Computed values

compound  space group  system  method  result  experimental value
Cu$_{2}$PbGeS$_{4}$  I$\bar{4}$  -  PET-MAD-S 1.6 (machine-learned potential)  frequency of the lowest Γ-point optical mode (negative values denote imaginary frequencies) 31.85 1/cm  -
Ni$_{2}$Zn$_{2}$SbAs  P4mm  -  PBEsol  frequency of the lowest Γ-point optical mode (negative values denote imaginary frequencies) 89.52 1/cm  -
corundum-type rhodium(III) oxide  -  +1.6% equibiaxial strain in (0001), other strain components zero  r2SCAN  frequency of the lowest Γ-point optical mode (negative values denote imaginary frequencies) 193.9 1/cm  -
Pb$_{7}$CaZr$_{8}$O$_{24}$  Pm$\bar{3}$m  -  MACE-MPA-0 (machine-learned potential)  frequency of the lowest Γ-point optical mode (negative values denote imaginary frequencies) -188.2 1/cm  -
AgCuAl  C2/m  -  PET-OMAD-S (machine-learned potential)  frequency of the lowest Γ-point optical mode (negative values denote imaginary frequencies) 75.87 1/cm  -
GeSi$_{9}$  Imm2  -  PET-OMAD-S (machine-learned potential)  frequency of the lowest Γ-point optical mode (negative values denote imaginary frequencies) 92.49 1/cm  -
AuCu$_{2}$Sn  F$\bar{4}$3m  -  SevenNet-l3i5 (machine-learned potential)  frequency of the lowest Γ-point optical mode (negative values denote imaginary frequencies) 65.13 1/cm  -
rutile titanium dioxide  P4$_{2}$/mnm  -0.5% (001) biaxial strain  r2SCAN  frequency of the lowest Γ-point optical mode (negative values denote imaginary frequencies) 81.13 1/cm; ⟨ε$_{∞}$⟩ 7.018; mean long-wavelength refractive index 2.649; birefringence Δn (n$_{e}$ − n$_{o}$) 0.215  unstrained TiO2 (rutile, P42/mnm): electronic permittivity 7.33 (low temperature), refractive index 2.616 (at 589 nm, lower of two principal indices), size of the birefringence 0.287 (visible)
Al$_{6}$PAs$_{3}$Sb$_{2}$  Pmm2  -  LDA  frequency of the lowest Γ-point optical mode (negative values denote imaginary frequencies) 49.61 1/cm  -
SnPtSe2S2  -  sheet, +1.5% biaxial strain in its plane  PBE  frequency of the lowest Γ-point optical mode (negative values denote imaginary frequencies) 86.81 1/cm  -
ReMoO$_{6}$  P4mm  -  r2SCAN  frequency of the lowest Γ-point optical mode (negative values denote imaginary frequencies) -30.60 1/cm  -
WMoSe4  P-6m2  +3% biaxial strain in the (0001) plane, other dimensions held  GFN1-xTB (tight binding)  frequency of the lowest Γ-point optical mode (negative values denote imaginary frequencies) 16.14 1/cm  -